DFT results

Al3 Ni2 W1 [P4/mmm, #123]
functional: r2SCAN
mean atomic volume: 12.9 Å^3/atom

O6 Pt1 Sr1 Te1 [P312, #149], ε_biax = -4.5% in the (0001) plane, all other strains zero
functional: r2SCAN
lowest zone-center optical phonon frequency (negative if imaginary): 147.1 cm-1
mean clamped-ion dielectric constant: 3.956
long-wavelength index of refraction (isotropic average): 1.989
Δn (ne − no): -0.301

C1 Ge1 Nb1 Ti1 [P-3m1, #164]
functional: PBEsol
bulk elastic modulus: 185 GPa

Sb4 Se3 [Pnma, #62], at 2 gigapascals
functional: r2SCAN+D3(BJ)
mean atomic volume: 29.1 Å^3/atom

Mg3Hf2 [R-3m]
functional: r2SCAN+SOC
DOS within ~0.2 eV of EF: 0.501 states/eV per atom

Al2 Au1 Cu1 Te4 [I-42m, #121]
functional: r2SCAN+SOC
electron effective mass: 0.11 mₑ

MAX-phase V2GeC
functional: HSE06
calculated energy gap: 0.00 eV
expt.: band gap = 0 eV (MAX phase, a metal, no gap)

Ag1 Ba1 Ir1 Ni1 [R3m, #160]
functional: MACE-MPA-0 (machine-learned potential)
lowest zone-center optical phonon frequency (negative if imaginary): 51.16 cm-1

Ir1 Nb1 Ti2 [Ama2, #40]
functional: PBEsol
remark: without LO-TO splitting
highest-frequency Γ mode without LO–TO splitting: 329 cm-1

Be1 Cd1 Ge1 O1 S3 [P1, #1]
functional: PBEsol
vL (polycrystal): 4.929 km/s
vt (polycrystal): 2.632 km/s
Debye temperature from elastic constants: 331.9 K

Ru2CuAl3 [Cmmm]
functional: PBEsol
bulk elastic modulus: 188 GPa

Al2 As3 Ga1 [P3m1, #156], biaxial ε∥ = +1.6%, (11-20) plane
functional: GFN1-xTB (tight binding)
mean atomic volume: 22.9 Å^3/atom

ordered Sc0.75In0.25N [Pmmm, #47], biaxial ε∥ = +1.2%, (010) plane
functional: r2SCAN
lowest zone-center optical phonon frequency (negative if imaginary): 119.7 cm-1

ordered MgS0.25Te0.75 [P3m1, #156]
functional: PET-OMat-S (machine-learned potential)
remark: without LO-TO splitting
highest-frequency Γ mode without LO–TO splitting: 354 cm-1

Ag1 Au1 [Pmma, #51]
functional: LDA
DOS within ~0.2 eV of EF: 0.249 states/eV per atom
mean Fermi velocity ⟨vF⟩: 12.05 10⁵ m/s

In2 S1 Se2 [Cm, #8]
functional: r2SCAN
calculated minimum direct band gap: 0.738 eV

C1 Fe2 Ga2 Y1 [P4/mmm, #123]
functional: PET-OMat-S (machine-learned potential)
remark: without LO-TO splitting
highest-frequency Γ mode without LO–TO splitting: 524 cm-1

K2 Ni1 O2 S2 Sr2 [I4/mmm, #139]
functional: PBEsol
elastic stiffness constant C13: 29.27 GPa
elastic stiffness constant C33: 99.96 GPa
elastic stiffness constant C44: 27.12 GPa
largest on-site spin moment: 0.784 μB
isotropic Poisson ratio (VRH): 0.290
vL (polycrystal): 4.945 km/s

Mo1 O6 Ta1 V2 [R3, #146], at 5 gigapascals
functional: PBEsol+DMFT
long-time d-shell moment in the paramagnet (maximum over sites): 2.688 μB
largest instantaneous d-shell moment m_inst: 2.843 μB

HfZrNbTe6 [P3m1], +0.8% biaxial strain in the (0001) plane
functional: HSE03
calculated energy gap: 0.00 eV

Mn1 Te4 Ti1 [P-3m1, #164], at 0.5 gigapascals
functional: HSE06
calculated energy gap: 0.00 eV

Al5As2Sb3 [R-3m], -3% biaxial strain in the (11-20) plane, other dimensions held
functional: PET-OMAD-S (machine-learned potential)
lowest zone-center optical phonon frequency (negative if imaginary): 58.96 cm-1

ordered In0.25Al0.75N [Amm2, #38], ε_biax = +3% in the (001) plane, all other strains zero
functional: r2SCAN
strain energy per atom: 25.15 meV/atom
mean in-plane normal stress in the tension-positive convention: 11.13 GPa

Au1 O6 Sc3 [P-1, #2]
functional: PBEsol
mean atomic volume: 11.3 Å^3/atom